Computed values

r²SCAN+rVV10 run on amorphous carbon hydrogenated to 36 at.% H (model composition C₉₆H₅₄), one triplet O2 molecule, at one cell's bottleneck, in a ring of 26 C atoms, centred 1.43 Å from the nearest atom of the undisturbed glass, closest contact O to H 1.70 Å, at the transition state (remark: the glass is a bond-switching model; the search can miss sites where the gas takes an electron or reacts) finished: Bader charge of the molecule = -0.20 e, share of the free molecule's spin that stays on it = 0.89, bond length in the molecule = 1.243 Å, largest displacement of an atom of the glass = 0.75 Å, strain energy of the glass = 0.49 eV